{"formula": "L12 Al3Ti", "xc": "SevenNet-0 (machine-learned potential)", "formation energy [eV per atom]": -0.5, "observed": "Al3Ti (DO22, I4/mmm): formation enthalpy -146.4 kJ/mol, or -0.3793 eV/atom (298 K)"}
{"formula": "Pd3AlGa2O6", "sg": "C2/m", "xc": "MACE-MPA-0 (machine-learned potential)", "V/N [Å³/atom]": 12}